{"compound": "dissociation of adsorbed Si2H6 into adsorbed SiH3SiH2 and H on Ni/Si-terminated NiSi(010) (b < a < c setting)", "method": "harmonic transition-state theory on RPBE//rev-vdW-DF2", "remark": "further bonds break past the saddle", "log10 of the backward rate constant in s⁻¹ (300 °C, per site at unit coverages)": 6.2, "log10 of the reaction probability per collision from the gas (300 °C)": -1.8}
{"compound": "the reaction Si2H6* + F* → SiH3SiH2* + HF* on Ir(211) precovered with 12.8 F per nm²", "system": "1.09 nm² cell", "method": "harmonic transition-state theory on optB88-vdW//rev-vdW-DF2", "remark": "the same calculation in rev-vdW-DF2 missed its lab check on clean surfaces' barriers; the layer rearranges into a higher form than its reference, and a lower one may exist; an adsorbed state may be short-lived; an adsorbate has partly split; an earlier saddle may be higher", "log10 of the backward rate constant in s⁻¹ (300 °C, per site at unit coverages)": 2.4}
{"compound": "reaction Cu(dmap)2* + H* → Cu(dmap)* + Hdmap* on Al/Cu-terminated θ-CuAl2(101)", "system": "Hdmap: 1-dimethylamino-2-propanol, dmap: 1-dimethylamino-2-propoxide", "method": "harmonic transition-state theory on rev-vdW-DF2", "remark": "this method missed its lab check on barriers; the barrier may be far too high, as the path may not begin at the reactant's lowest pose; only an estimate, as no saddle converged", "log10 of the backward rate constant in s⁻¹ (300 °C, per site at unit coverages)": 3.9}
{"compound": "dissociation of adsorbed Rh(cod)(Cp) into adsorbed Rh(cyclo[CH2CH2CHCHCH2CHCHCH])(Cp) and adsorbed H on Rh(100)", "system": "cod: 1,5-cyclooctadiene", "method": "harmonic transition-state theory on RPBE//rev-vdW-DF2", "remark": "an adsorbate's ring lies on the surface, and has nearly left its metal", "log10 of the backward rate constant in s⁻¹ (300 °C, per site at unit coverages)": 0.9}